Calculated properties

When pentakis(dimethylamido)tantalum adsorbed on amorphous SiO2 with 4.1 OH/nm² (1.45 nm² cell) is calculated with ωB97M-V//r2SCAN+rVV10 (remark: not checked against measurements; one patch of a glass that a learned potential made; the slab has a lower form), the non-dissociative adsorption energy (negative if bound) is -1.20 eV.
When the gas-phase dissociative electron attachment e⁻ + GaMe2(OMe) → GaMe(OMe) + CH3⁻ is calculated with CCSD(T)//ωB97X-D3(BJ) (remark: not checked against measurements), the minimum energy thermochemically required for the reaction at 0 K is 3.18 eV.
When the gas-phase dissociation GeEt2Cl2 → GeEt2Cl + Cl is calculated with PBE0-D3(BJ)//ωB97X-D3(BJ) (remark: not checked against measurements), the bond strength (BDE, 0 K) is 4.26 eV.
We ran transition-state theory with Eckart tunneling on PW6B95-D3(BJ)//ωB97X-D3(BJ) on the gas-phase protolysis Pt(CH2CHCH2)2 + HCOOH → Pt(CH2CHCH2)(HCOO) + CH3CHCH2 (remark: the same calculation in ωB97M-V missed its lab check on rates; part of the path wasn't followed, so the barrier may be higher) and found that its decadic logarithm of the reaction rate constant in cm³ per molecule per second at 100 °C in the high-pressure limit is -22.3, its decadic logarithm of the reaction rate constant in cm³ per molecule per second at 200 °C in the high-pressure limit is -20.8, its decadic logarithm of the reaction rate constant in cm³ per molecule per second at 300 °C in the high-pressure limit is -19.7 and its decadic logarithm of the reaction rate constant in cm³ per molecule per second at 400 °C in the high-pressure limit is -18.9.
We ran DFT-HSE06 on Cl_i in amorphous InGaZnO4 (at a site where it rests at charge -1 as a chloride ion, with Cl bonded to In at 2.47 Å, In at 2.68 Å, Zn at 2.70 Å, In at 2.82 Å, Fermi level at the conduction band minimum, against ½Cl2) (remark: a learned potential made the glass; not checked against measurements; one site in one model) and found that its formation energy in charge state -1 is -0.55 eV.
We ran optB88-vdW//rev-vdW-DF2 on *CHCHC(O)CHCC + *O → *CCHC(O)CHCC + *OH on Rh(211) (remark: not checked against measurements) and found that its surface reaction energy ΔE, each adsorbate in its own cell is -0.36 eV.
We ran rev-vdW-DF2//r2SCAN+rVV10 on BCl3 on Cl-terminated Si0.5Ge0.5(100)-(2×1), with one Cl per dimer atom (coverage 0.82 per nm², intact) (remark: not checked against measurements; one random arrangement of the alloy) and found that its adsorption energy, negative when adsorption is favourable is -0.23 eV.
When the gas-phase reaction NH3 + cyclo[OSiH2OSiH2] → NH2SiH2OSiH2OH (second reactant: a molecular model of a siloxane ring of two Si; surface modeled: silica) is calculated with ωB97X-D3(BJ), the H···N separation in the product after cleavage of this bond is 2.21 angstrom, the H–N Mayer bond order in the product (broken bond) is 0.05, the length of the newly formed H–O bond in the product is 0.97 angstrom, the Mayer bond order of the product's new hydrogen–oxygen bond is 0.92, the length of the newly formed Si–N bond in the product is 1.74 angstrom and the Mayer bond order of the product's new silicon–nitrogen bond is 1.10.
When oxygen vacancy in amorphous indium–zinc oxide (In:Zn atomic ratio 2:1) (Fermi level at the conduction band minimum, against ½O2) is calculated with HSE06 (relaxed in HSE06) (remark: a learned potential made the glass; not checked against measurements), the site-to-site standard deviation of the formation energy in charge state +2 is 0.48 eV.
We ran PBE0-D3(BJ)//ωB97X-D3(BJ) on the gas-phase dissociative electron attachment e⁻ + MoMe3 → MoMe2⁻ + CH3 (remark: not checked against measurements; a ground state's spin is unsure) and found that its minimum energy thermochemically required for the reaction at 0 K is 1.98 eV.
We ran DFT-r2SCAN on P-doped 3C-SiC (F-43m, 4.5×10²⁰ cm⁻³, 0.926% of C sites substituted) (periodic array of neutral dopants, at the undoped r2SCAN lattice) (remark: not checked against measurements) and found that its mean linear strain ε_lin if the fixed-cell constraint were released is 0.170 %, its Δa/a per unit doping concentration is 3.80 Å^3 and its calculated band gap change due to dopant-induced lattice strain alone is 0.003 eV.
When transition state 2 for aqueous-phase rupture of the Si–O bond by F⁻ in a Si(OH)3-OSiH3 cluster representing SiO2 (6 further explicit waters, etchant at 1 mol/L, associative path; at this point: Si-O breaks) is calculated with B3LYP-D4/C-PCM, the Si-O bond distance (bond to the leaving group) is 2.294 angstrom and the modulus of the imaginary frequency ωi is 178 cm⁻¹.